AlGaN$_2$ (Cm, No. 8) by GW (G₀W₀@PBEsol) -> computed band gap 4.35 eV
GaIn$_3$ScN$_5$ (R3m, No. 160), -2.25% biaxial strain parallel to (0001) by HISS -> computed band gap 2.23 eV
ZnTiN2 (I-42d), +1.12% shear strain between [001] and [100] by SCAN+rVV10 -> computed band gap 1.97 eV
VSnS$_4$ (P2/m, No. 10) by HISS -> computed band gap 0.00 eV
InNa$_3$I$_5$Cl (P1, No. 1) by r²SCAN+D3(BJ)-ATM -> computed band gap 2.10 eV
Hg$_2$CdMgSe$_4$ (I$\bar{4}$2m, No. 121), -0.8% [100] uniaxial strain by GW (G₀W₀@r²SCAN) -> computed band gap 1.08 eV
tetragonal WO3 (P4/ncc) by DSH -> computed band gap 3.01 eV; vs observed: WO3 (P21/c): band gap 2.6 eV (bulk)
chalcopyrite CdGeAs2 (I-42d) by HISS+SOC -> computed band gap 0.69 eV; vs observed: band gap 0.53 eV (chalcopyrite, 298 K)
SnSe$_2$O$_6$ (P2$_1$/c, No. 14), +2.4% biaxial strain parallel to (100) by r²SCANh -> computed band gap 4.76 eV
CuCl$_3$ (C2/m, No. 12), -1.2% [001] uniaxial strain by rVV10 -> computed band gap 0.35 eV
chalcostibite copper antimony disulphide (Pnma, No. 62) by HSE -> computed band gap 1.67 eV; vs observed: band gap 1.5 eV (direct, p-type)
Zn$_3$Mg$_2$Te$_5$ (I$\bar{4}$m2, No. 119) by B3PW91 -> computed band gap 2.69 eV